DFT results

| crystal | case | theory | remark | ⁶⁷Zn isotropic hf coupling [MHz] | zinc-67 principal hyperfine parameter A of smallest magnitude [MHz] | principal value of A(⁶⁷Zn) with the second-largest magnitude [MHz] | largest-magnitude principal value of the ⁶⁷Zn hyperfine tensor [MHz] |
|---|---|---|---|---|---|---|---|
| amorphous-phase InGaZnO4 | Zn atom (neighbours O at 1.93, 1.99, 2.02 and 2.04 Å; H at 1.67 Å; nearest metal In at 2.95 Å; 1.67 Å from the defect) at interstitial H (charge 0; as H on metal; nearest metals Zn at 1.7 Å, In at 1.9 Å, Ga at 2.8 Å, Zn at 2.8 Å and In at 2.9 Å) | LAK on r²SCAN geometries | a learned potential made the glass; the structure isn't a minimum in HSE06; the isotropic part lacks core polarization; this form is never the stable one in HSE06 | -34.7 | -14.2 | -37.3 | -52.5 |